Computed values

We ran RPBE//rev-vdW-DF2 on the formation of SiH₃SiH₂* and H* from Si₂H₆* on the Co/Si-terminated CoSi(100) slab with Cl preadsorbed at an areal density of 8.5 nm⁻² (1.17 nm² of surface per periodic cell) (remark: the surface itself rearranges; it may split as it lands; the layer rearranges into a higher form than its reference, and a lower one may exist; the reactant is unbound in this method, so this means little) and found that its Ea from the adsorbed reactant is 2.20 eV.
When the band of the O-H stretch of weakly hydrogen-bonded OH bonded to In and Si (one mode per cell) at the reacting site before the step In-O-H* + HfCl4 → In-O-HfCl3* + HCl (earlier: InMe3 binds at O-H and loses Me as CH4, then H2O replaces the grafted group's Me with OH, releasing CH4 (twice)) on alpha-cristobalite SiO₂ (101) surface carrying 4.9 × 10¹⁴ single silanols/cm² (cell covering 1.6 square nanometres) is calculated with PBEsol (remark: such values missed their lab check in r2SCAN+rVV10), the harmonic frequency is 3124 cm^-1.
When amorphous indium aluminum zinc oxide (In:Al:Zn = 3:1:2 in atomic ratio) with interstitial hydrogen (site mean, EF set to the CBM, μ = ½E(H₂)) is calculated with DD-PBE0 (remark: a learned potential made the glass; not checked against measurements; some of its traps are shallow in r2SCAN, and may ionise in a larger cell), the defect formation energy, q = -1 is 0.11 eV.
We ran ωB97M-V/SMD//B3LYP-D4 on the Si(OH)₃-NHSiH₃ cluster (model of silicon nitride) at the second transition state of aqueous Si-N cleavage by F⁻ (2 further explicit waters, etchant at 1 mol/L, associative path; at this point: H transfer) and found that its bond order (Wiberg) of the Si–N linkage to the departing fragment is 0.48, its IAO atomic charge at the Si centre is 1.88 e and its leaving N atom charge (IAO) is -1.06 e.
When a-Si₃N₄ with F and NH (rearranged) plus 1.7 adsorbed HF per nm² (simulation cell with a 1.16 nm² cross-section parallel to the surface) is calculated with r²SCAN+rVV10 (remark: a rebuilt layer, which a real surface needn't reach; from a provisional projection; one patch of a glass that a learned potential made), the mean H-N ICOHP for added H bonded to 1 N is -8.99 eV and the average H–N ICOBI of added H atoms coordinated to 1 N is 0.86.
When N on O's site next to N on O's site in HfZrO4 (Pc) (polar orthorhombic phase, Hf and Zr in alternate (001) planes, charge -1, spin 1/2, on the O site with 2 Hf and 1 Zr at a mean 2.11 Å and the O site with 2 Hf and 2 Zr at a mean 2.19 Å, about C1 symmetry, nucleus: O with 2 Hf at 2.04 to 2.16 Å and 1 Zr at 2.15 Å, 2.68 Å from the atom with the most spin) is calculated with PBEsol on HSE06 geometries (remark: this charge is never the stable one), the isotropic part of the ¹⁷O hyperfine tensor is -11.2 MHz, the A_dip(¹⁷O) (A∥ = A_iso + 2A_dip) is -8.65 MHz, the ¹⁷O quadrupole coupling constant is 1.45 MHz and the integrated spin magnetization in the atom's Voronoi volume is 0.054 electrons.
We ran r²SCAN+rVV10 on Gd-doped polar orthorhombic Hf₀.₅Zr₀.₅O₂ (Pca2₁) with Gd on 6.25% of cation sites and charge-compensating vacancies on 1.56% of O sites ((001) epitaxial film, biaxial strain of +2%, alloy modelled by one Hf₁₅Zr₁₅Gd₂O₆₃ SQS, spatially uniform switching via a tetragonal structure) (remark: the tetragonal structure is no minimum here, so the path may pass by others) and found that its average anion displacement relative to the cations is 0.491 Å and its effective charge of an anion over its travel is -1.87 e.
We ran TASK on r²SCAN geometries on aluminum-doped Zn₂SnO₄ (P₄₁₂₂) with Al substituting on 3.12% of Zn sites (7.7×10²⁰ cm⁻³) (ordered neutral dopants, site CN = 6 (O neighbors), undoped-host lattice (r2SCAN), w/o SOC) (remark: not checked against measurements) and found that its Fermi level position with respect to the conduction band edge (EF − Ec) is 0.882 eV.